Calculated properties

MoSeTe, tellurium-site bromine (BrTe) (site 1 of 2) in a sheet, 8.33% Br doping / DFT-LDA (remark: doubtful) / work function Φ: 4.98 eV